{"formula": "C7H9NO2", "sg": "P-1", "xc": "r2SCAN+rVV10", "incompressibility [GPa]": 16}
{"formula": "orthorhombic Mg2NiP", "sg": "Amm2, #38", "xc": "r2SCAN", "incompressibility [GPa]": 81}